{"compound": "WMoTe4", "space_group": "Cmm2", "method": "SCAN+rVV10", "volume [Å³/atom]": 26}